Task: estimate the r2SCAN meta-GGA result for GaHfSbO6 (P42nm) (remark: without LO-TO splitting).
Answer: highest-frequency Γ mode without LO–TO splitting 810 cm⁻¹